Calculated properties

Within B3LYP-D4/C-PCM with 12 explicit outer waters, the aqueous [Fe(CH₄N₂S)(H₂O)₅]³⁺ ion (octahedral, sextet, ligand bound by 1 S; ligand, in any protonation state: thiourea) is found to have an avg. d(Fe–S_ligand) of 2.388 angstrom, a mean Fe–O(water) bond distance of 2.073 angstrom, a H-bond count with outer waters (solute as donor) of 12 and a number of solute–outer water hydrogen bonds with the solute as acceptor of 2.